DFT results

At the LC-ωPBE-D3(BJ)/SMD//B3LYP-D4 level, Ge-Si bond breaking by NH2O⁻(aq) in SiGe modeled as a Ge(SiH3)(OH)2-SiH3 cluster (microsolvated by 3 extra waters, 1 mol/L etchant, associative route) (remark: this method missed its lab check) shows a Gibbs free energy of the product complex relative to the separated reactants at 25 °C of -14.4 kJ mol⁻¹.